DFT results

Pb8C7Ge [P3m1], at 4 GPa by DFT-LDA => average DOS within approximately ±0.4 eV of the Fermi level 0.196 states/eV per atom
Ta4Sn4C5Ge3 [P3m1] by optB88-vdW => average DOS within approximately ±0.4 eV of the Fermi level 0.553 states/eV per atom
CoS2 [Pa-3], spins ferromagnetic by GGA-PBEsol => average DOS within approximately ±0.4 eV of the Fermi level 0.576 states/eV per atom, spin polarization near E_F 23.21 %, maximum spin magnetic moment on a single atom 0.705 Bohr magnetons; vs observed: CoS2 (pyrite type, Pa-3): ordered moment = 0.9 μB (for Co, neutron diffraction and NMR)
MoSi2C3 [P3m1] by r²SCAN => average DOS within approximately ±0.4 eV of the Fermi level 0.261 states/eV per atom